{"compound": "nickel monoaluminide (NiAl)", "space_group": "Pm3̄m, #221", "system": "free-standing 0.74 nm thick (111) film, ordered array of 7.1 chlorine adatoms per nm² on the upper face of 9 atomic layers ending in aluminum on both sides", "method": "PBEsol on rescaled r2SCAN geometries", "density of states at the Fermi level (per atom of the conductor) [states/(eV atom)]": 0.556}
{"compound": "the gas-phase reaction CoI2 → Co + I2", "method": "ωB97M-V//PBE0-D3(BJ)", "remark": "not checked against measurements; spin-orbit coupling is treated only roughly", "reaction enthalpy at 298 K [kJ/mol]": 370.8}
{"compound": "free-standing Hf₀.₅Zr₀.₅O₂ slab (parent phase: polar orthorhombic Pca21, orientation: (111), cation layers: 8)", "system": "polar axis c, Hf and Zr in alternate planes, in-plane lattice relaxed, with areas as cut, bare", "method": "LDA on r2SCAN+rVV10 geometries", "remark": "not checked against measurements", "energy of the crystal that it was cut from relative to the bulk monoclinic (P21/c) phase [meV per cation]": 43.3, "vacuum level at the polarization's positive face minus that at its negative face [eV]": -3.01}
{"compound": "shorted PbTiO₃ FeCAP (P4mm phase, (001) orientation) with SrO-terminated SrRuO₃(001) on both sides", "system": "17 cation planes thick, ending in TiO2, cubic perovskite SrRuO3 strained to fit the film, abrupt single-domain model, with Al in place of all the outermost cations at its top interface, polarized toward the top interface, reached by spontaneous reversal from the opposite polarity", "method": "r2SCAN+rVV10", "remark": "not checked against measurements; carriers spilled into the film in r2SCAN+rVV10, so barriers and fields reflect a pinned band edge, not the interface", "out-of-plane zero-field polarization of the structure in the film's middle [μC/cm²]": 77.9}
{"compound": "surface reaction SiH₂Br_ads → SiHBr_ads + H_ads on C54-type TiSi₂(131) terminated by both Si and Ti atoms (axis convention a < b < c)", "method": "rev-vdW-DF2", "remark": "the barrier may be too low, as DFT didn't follow the whole path", "Si-H distance in the transition state (breaking bond) [Å]": 2.10, "magnitude of the transition state's imaginary frequency (rigid slab) [cm-1]": 188, "net Bader charge on the adsorbate in the transition state [e]": -0.87, "zero-point correction to the forward barrier [eV]": -0.08}
{"compound": "a-Ru₃₅Si₆₅", "system": "prepared by melt quenching, static atoms", "method": "r2SCAN + Kubo-Greenwood on PBEsol geometries", "remark": "this method missed its lab check on glasses; the true value may be far higher, owing to localization; such Si-rich glasses come out far too low; a learned potential made the glass", "residual resistivity [μΩ cm]": 673}
{"compound": "antiparallel bilayer PtSe₂ sliding from AbC AcB to AbC BaC stacking", "system": "biaxially strained by -2%, stacking written from the bottom layer up, anion sites capitalized", "method": "rev-vdW-DF2", "remark": "not checked against measurements; sensitive to the choice of valence shells", "energy of a shear domain wall (Frenkel-Kontorova model) [eV/nm]": 0.855, "energy of a tensile domain wall (Frenkel-Kontorova model) [eV/nm]": 1.466, "width of a tensile domain wall (Frenkel-Kontorova model) [nm]": 4.69}
{"compound": "(101)-oriented α-cristobalite SiO₂ with 4.9 single surface silanol groups per square nanometer", "system": "etch step (*O)2TiF2 + HF(g) + H2O(g) → (*O)TiF3 + *OH + H2O(g) (HF breaking the Ti-O back bond, with H2O as the proton's relay; once the site has reacted with 1 HF; Ti in place of the reacting Si atom; the site also has a dative bond to *OH), simulation cell of 1.63 nm²", "method": "rev-vdW-DF2//r2SCAN+rVV10", "remark": "r2SCAN+rVV10 missed its lab check on barriers", "activation barrier (from the adsorbed state) [eV]": 0.65, "transition-state energy (relative to the separated reactants) [eV]": -0.61, "reverse barrier (from the adsorbed products) [eV]": 0.22, "overall barrier (largest rise from any state to a later one, desorption included) [eV]": 0.87}
{"compound": "amorphous Ga₂O₃", "system": "O atom (bonded to 3 Ga at 1.87 to 1.99 Å), non-defective cell, melt-quench realization 3", "method": "HSE06 on r2SCAN geometries", "remark": "such values missed their lab check; a learned potential made the glass", "quadrupole coupling C_Q of ¹⁷O [MHz]": 4.77}
{"compound": "amorphous Si₂₈B₆P₄O₇₅ (BPSG, 3 B : 2 P : 14 Si)", "system": "one CO2 molecule, at one cell's bottleneck, in a ring of 6 Si, 2 B and 8 O atoms, centred 2.46 Å from the nearest atom of the undisturbed glass, closest contact O to O 2.51 Å, at the transition state", "method": "r2SCAN+rVV10", "remark": "the glass is a bond-switching model", "Bader charge of the molecule [e]": -0.05, "longest bond length in the molecule [Å]": 1.162, "largest displacement of an atom of the glass [Å]": 0.75, "strain energy of the glass [eV]": 0.44}
{"compound": "Si–N bond cleavage by aqueous H₂F₃⁻ in the silicon nitride cluster model Si(NHSiH₃)₂F-NHSiH₃", "system": "3 additional explicit H₂O, etchant at 1 mol L⁻¹, associative reaction path", "method": "B3LYP-D4/C-PCM", "remark": "this method missed its lab check; ωB97M-V's Si-N barriers are far below those from measured etch rates", "Gibbs energy rise at 25 °C (between the two points that set ωB97M-V's barrier) [kJ/mol]": 53.1}
{"compound": "HfVP", "space_group": "Pnma, #62", "system": "r²SCAN meta-GGA geometry, axes labelled c, a, b from longest to shortest", "method": "LAK + Boltzmann transport with a constant mean free path", "remark": "not checked against measurements", "transverse orbital magnetoresistance Δρ/ρ (averaged over three axes, with field times mean free path at 100 T nm) [%]": 3.6, "transverse orbital magnetoresistance Δρ/ρ (averaged over three axes, with field times mean free path at 1000 T nm) [%]": 110, "longitudinal orbital magnetoresistance Δρ/ρ (averaged over three axes, with field times mean free path at 100 T nm) [%]": 1.4, "longitudinal orbital magnetoresistance Δρ/ρ (averaged over three axes, with field times mean free path at 1000 T nm) [%]": 28}
{"compound": "HCO⁺ + CF₃ + 2e⁻ fragmentation channel of gas-phase CF₃CHO under electron impact", "system": "parent molecule: trifluoroacetaldehyde", "method": "r2SCAN-D4//ωB97X-D3(BJ)", "thermochemical threshold energy at 0 K [eV]": 11.68}
{"compound": "carbon (C)", "space_group": "Fd3̄m, #227", "system": "under [210] uniaxial tensile stress", "method": "DFT-r2SCAN", "true tensile stress (at 1% tensile strain) [GPa]": 11.3, "true tensile stress (at 2.5% tensile strain) [GPa]": 27.2, "true tensile stress (at 5% tensile strain) [GPa]": 51.2, "true tensile stress (at 7.5% tensile strain) [GPa]": 71.8, "true tensile stress (at 10% tensile strain) [GPa]": 89.1, "true tensile stress (at 12.5% tensile strain) [GPa]": 103.1}
{"compound": "gas-phase reaction InH3 + NH3 → InH2(NH2) + H2", "method": "ωB97M-V//PBE0-D3(BJ)", "remark": "not checked against measurements", "reaction enthalpy at 298 K [kJ/mol]": -7.2, "Gibbs energy of reaction at 298 K and 1 bar [kJ/mol]": -5, "Gibbs energy of reaction at 500 K and 1 bar [kJ/mol]": -4, "Gibbs energy of reaction at 700 K and 1 bar [kJ/mol]": -4}
{"compound": "gas-phase dissociation GaMe3(CO)⁻ → GaMe2(CO) + CH3⁻", "method": "ωB97M-V//ωB97X-D3(BJ)", "remark": "not checked against measurements", "dissociation energy at 0 K [eV]": 3.35}